Task: estimate the r²SCAN+rVV10 result for Sr4AlSb4 (P4_2/nmc).
Answer: L* value 61, CIELAB red-green coordinate a* 0.00, yellowness (b*) -5 and chroma (C*_ab) 5

Q: What does r²SCAN give for La6Sn2CN (Fm-3m)?
A: The L* value is 72, the CIELAB red-green coordinate a* is -2, the yellowness (b*) is -3 and the chroma (C*_ab) is 3.